| Formula | Space group | Functional | Longitudinal wave velocity of the polycrystalline aggregate [km s⁻¹] | S-wave velocity of the polycrystalline material [km s⁻¹] | θD from elastic constants [K] |
|---|---|---|---|---|---|
| In3GaAl2Sb6 | Cm, monoclinic | MACE-MPA-0 (machine-learned potential) | 3.793 | 2.022 | 210.1 |